First-principles data

crystal  symmetry  case  theory  remark  result  experiment
CoNi3Ag2  P2/m, no. 10  -  PBEsol+DMFT  -  calculated band gap 0.00 eV  -
K2C4N4IBr  C2/m, no. 12  -  PET-OMAD-S (machine-learned potential)  -  elastic Debye temperature 144.4 K  -
RuAl5  Pmmm  -  DFT-LDA  -  density of states within about 0.2 eV of the Fermi level 0.391 states/eV per atom  -
SrPt3Ga2  P6/mmm, no. 191  -  mBEEF  -  density of states within about 0.2 eV of the Fermi level 0.244 states/eV per atom  -
Pt2AsTe  P-6m2, no. 187  -  HSE  without LO-TO splitting  highest zone-center phonon frequency 169 cm⁻¹  -
Ge2N2O  Cc, no. 9  -  r2SCAN+D3(BJ)-ATM  -  static dielectric constant 7.7  -
ordered In0.2Al0.8P  R3m, no. 160  at 4.5 GPa  Hartree-Fock  without LO-TO splitting  highest zone-center phonon frequency 529 cm⁻¹  -
SnPt2S4Se2  P3m1  -  rVV10  doubtful: the gap is so narrow that the bands may be inverted  hole mass (harmonic mean over directions) 0.788 m_e  -
MnTe  P42/mnm, no. 136  -  r²SCAN  not the ground state  net magnetic moment 2.50 μB per atom  -
ErMo5  P4/mmm, no. 123  -  r²SCAN  -  volume 17.1 Å³ per atom  -
LiNbO3-type MgTiO3  R3c, no. 161  -  GGA-PBEsol  -  mean electronic relative permittivity 5.146; long-wavelength refractive index (mean over directions) 2.268; birefringence (extraordinary less ordinary index) -0.115  MgTiO3 (geikielite (hexagonal), R-3): refractive index 2.19 (mean index)
Rb3RhH6  Fm-3m, no. 225  -0.8% uniaxial strain along [110]  HISS+SOC  -  calculated smallest direct gap 5.171 eV  -
CdBeSSe  Cm  -  PET-OMat-S (machine-learned potential)  -  volume 21.3 Å³ per atom  -
NaAu3TiS4  P-43m, no. 215  -  GGA-PBEsol  without LO-TO splitting  highest zone-center phonon frequency 383 cm⁻¹  -
HfAuAl  F-43m, no. 216  +0.5% biaxial strain in the (001) plane  PBEsol on HSE06 bands + spin-orbit coupling  -  electron mobility at 300 K (mean over directions) 363.1 cm²/(V s); electron mobility at 300 K (in the strained plane, on average) 372.8 cm²/(V s); electron mobility at 300 K (normal to the strained plane) 343.6 cm²/(V s)  -
Sc3Sb2Se  Immm  -3.6% uniaxial strain along [100]  r²SCAN  without LO-TO splitting  highest zone-center phonon frequency 248 cm⁻¹  -